Simulation summary

Formula, Space group, Method, Remark, Result
monoclinic Co2Al9(101) on top of monoclinic V2O5(001), -, r²SCAN+rVV10, this method failed a lab check: work of separation, work of separation 2.96 J/m²
"Pnma HfSi(001) on P21/c HfO2(10-1), fit 2", -, r²SCAN+rVV10, -, shortest distance across 2.14 Å; interface dipole 0.921 eV
TaW2B6, "R-3m, rhombohedral", r²SCAN, -, bulk modulus 329 GPa
"hexagonal CdSe(0001)B on top of rhombohedral Ca2AsI(0001), lattice match 2", -, r²SCAN+rVV10, -, work of separation 0.300 J/m²; shortest distance across 3.07 Å; interface dipole 0.859 eV
"delafossite PtCoO2(0001) on top of rhombohedral Al2O3(11-23), lattice match 2", -, r²SCAN+rVV10, this method failed a lab check: work of separation, work of separation 2.91 J/m²
Ge/InGaAs (In fraction 0.25) heterojunction on a (110) Ge substrate, -, HSE06+SOC, -, hole barrier from the first layer into the second 0.430 eV; computed first layer's gap 0.716 eV; computed second layer's gap 0.977 eV
rhombohedral AlF3(01-12) on an orthorhombic Ge2ON2(010) substrate, -, r²SCAN+rVV10 with HSE06 band edges, -, valence offset (film less substrate) -3.47 eV; conduction offset (film less substrate) 2.82 eV
Fm-3m BaSe(100) on F-43m GaSb(110), -, r²SCAN+rVV10 with HSE06 band edges, -, valence offset (film less substrate) -1.37 eV; conduction offset (film less substrate) 0.685 eV